Simulation summary

PbCdSe₂ (space group #160)
functional: rVV10
enthalpy of formation: -0.5 eV per atom

Au₂AgZn (space group #123)
functional: rMS-RPBEl
enthalpy of formation: -0.2 eV per atom

Mo₂Al (space group #164)
functional: DFT (r2SCAN)
enthalpy of formation: -0.2 eV per atom

CaNiCu (space group #74)
functional: PET-OMat-S (machine-learned potential)
enthalpy of formation: -0.2 eV per atom

ScZrW₄ (space group #216)
functional: hybrid DFT (HSE06)
remark: doubtful: it includes the strain energy of another functional's geometry
enthalpy of formation: 0.0 eV per atom

NbV3Au4Al4 (space group C2/m)
functional: DFT (r2SCAN)
remark: not the ground state
enthalpy of formation: -0.4 eV per atom

Mg₃Co₂Cu (space group #65)
functional: DFT-PBEsol
enthalpy of formation: 0.2 eV per atom

SnSe₂ (space group #43)
functional: DFT-PBEsol
enthalpy of formation: -0.3 eV per atom
expt.: SnSe2 (P-3m1): formation enthalpy -124.7 kJ/mol, or -0.4308 eV/atom (298 K)

CsNaPbF₆ (space group #149)
functional: r²SCAN+rVV10
enthalpy of formation: -2.6 eV per atom

InZrCu4 (space group F-43m)
functional: SCAN
remark: doubtful: it includes the strain energy of another functional's geometry
enthalpy of formation: -0.2 eV per atom

MoW2Ru3Ni6 (space group C2/m)
functional: hybrid DFT (HSE06)
enthalpy of formation: 0.1 eV per atom

TlCdInI2Br4 (space group C2)
functional: hybrid DFT (HSE06)
enthalpy of formation: -0.9 eV per atom

Ag2HgGeS3Se (space group Cm)
functional: DFT-PBEsol
enthalpy of formation: -0.2 eV per atom

MnHgS₂ (space group #156)
functional: DFT (r2SCAN)
enthalpy of formation: -0.6 eV per atom

Ge2C (space group I-4m2)
functional: MS-B86bl
enthalpy of formation: 0.5 eV per atom

KRb3AuICl2 (space group Pm)
functional: SOGGA
remark: doubtful: it includes the strain energy of another functional's geometry
enthalpy of formation: -1.3 eV per atom